formula, system, functional, HOMO eigenvalue at an interatomic distance of 1 Å [eV], HOMO eigenvalue at an interatomic distance of 1.1 Å [eV], HOMO eigenvalue at an interatomic distance of 1.2 Å [eV], HOMO eigenvalue at an interatomic distance of 1.3 Å [eV], HOMO eigenvalue at an interatomic distance of 1.4 Å [eV], HOMO eigenvalue at an interatomic distance of 1.5 Å [eV]
an isolated pair of neutral Re and Tl atoms, lowest electronic state found, scalar-relativistic r2SCAN, -5.17, -4.92, -4.72, -4.63, -4.74, -4.63